Within r²SCAN, WMo2Ni (P4/mmm) is found to have a C$_{13}$ of 243.2 GPa, a C$_{33}$ of 308.0 GPa, a C$_{44}$ of 143.6 GPa, a Poisson's ratio (Hill) of 0.365, a speed of sound (longitudinal, polycrystalline) of 5.433 km s⁻¹ and a polycrystalline transverse sound velocity of 2.507 km s⁻¹.
Within r²SCAN, HfNi$_{7}$ (P$\bar{6}$m2) is found to have a C$_{13}$ of 144.7 GPa, a C$_{33}$ of 317.8 GPa, a C$_{44}$ of 56.33 GPa, a largest atomic spin magnetic moment of 0.733 Bohr magnetons, a Poisson's ratio (Hill) of 0.358 and a speed of sound (longitudinal, polycrystalline) of 5.189 km s⁻¹.
SrIn2S4 (I422) was studied in LDA, where its C$_{13}$ equals 21.72 GPa, its C$_{33}$ equals 115.9 GPa, its C$_{44}$ equals 19.09 GPa, its Poisson's ratio (Hill) equals 0.268, its speed of sound (longitudinal, polycrystalline) equals 4.059 km s⁻¹ and its polycrystalline transverse sound velocity equals 2.285 km s⁻¹.
Within HSE12s, MgScS$_{2}$ (R$\bar{3}$m) is found to have a C$_{13}$ of 57.95 GPa, a C$_{33}$ of 162.4 GPa, a C$_{44}$ of 67.43 GPa, a Poisson's ratio (Hill) of 0.236, a speed of sound (longitudinal, polycrystalline) of 7.395 km s⁻¹ and a polycrystalline transverse sound velocity of 4.347 km s⁻¹.
PdSe (P63/mmc) was studied in BEEF-vdW, where its C$_{13}$ equals 79.28 GPa, its C$_{33}$ equals 143.2 GPa, its C$_{44}$ equals 12.51 GPa and its Poisson's ratio (Hill) equals 0.456.
Within optPBE-vdW, Mg$_{2}$Ga$_{2}$S$_{2}$Se$_{3}$ (P$\bar{3}$m1) is found to have a C$_{13}$ of 11.20 GPa, a C$_{33}$ of 43.47 GPa, a C$_{44}$ of 7.93 GPa and a Poisson's ratio (Hill) of 0.283.
Within PBEsol, MnCo$_{5}$Ga$_{4}$ (P4/mmm) is found to have a C$_{13}$ of 174.0 GPa, a C$_{33}$ of 261.4 GPa, a C$_{44}$ of 128.3 GPa, a largest atomic spin magnetic moment of 2.783 Bohr magnetons, a Poisson's ratio (Hill) of 0.313 and a speed of sound (longitudinal, polycrystalline) of 5.867 km s⁻¹.
MnTiSb$_{2}$ (P$\bar{3}$m1) was studied in HSE12, where its C$_{13}$ equals 45.55 GPa, its C$_{33}$ equals 111.3 GPa, its C$_{44}$ equals 61.61 GPa, its largest atomic spin magnetic moment equals 4.447 Bohr magnetons, its Poisson's ratio (Hill) equals 0.237 and its speed of sound (longitudinal, polycrystalline) equals 4.419 km s⁻¹.
Within r²SCAN, PbSbAsO$_{6}$ (P312) is found to have a C$_{13}$ of 65.61 GPa, a C$_{33}$ of 130.6 GPa, a C$_{44}$ of 43.42 GPa, a Poisson's ratio (Hill) of 0.304, a speed of sound (longitudinal, polycrystalline) of 5.326 km s⁻¹ and a polycrystalline transverse sound velocity of 2.825 km s⁻¹.
Within vdW-DF, HfPd$_{2}$O$_{6}$ (P$\bar{3}$1m) is found to have a C$_{13}$ of 143.1 GPa, a C$_{33}$ of 205.8 GPa, a C$_{44}$ of 122.4 GPa, a Poisson's ratio (Hill) of 0.294, a speed of sound (longitudinal, polycrystalline) of 6.239 km s⁻¹ and a polycrystalline transverse sound velocity of 3.372 km s⁻¹.
Within r²SCAN, Sc$_{2}$NAs (R$\bar{3}$m) is found to have a C$_{13}$ of 93.35 GPa, a C$_{33}$ of 253.0 GPa, a C$_{44}$ of 104.0 GPa, a Poisson's ratio (Hill) of 0.282, a speed of sound (longitudinal, polycrystalline) of 6.874 km s⁻¹ and a polycrystalline transverse sound velocity of 3.790 km s⁻¹.
Within PBEsol, FeGa5 (I4/mcm) is found to have a C$_{13}$ of 65.12 GPa, a C$_{33}$ of 211.5 GPa, a C$_{44}$ of 14.77 GPa, a largest atomic spin magnetic moment of 0.721 Bohr magnetons, a Poisson's ratio (Hill) of 0.365 and a speed of sound (longitudinal, polycrystalline) of 4.184 km s⁻¹.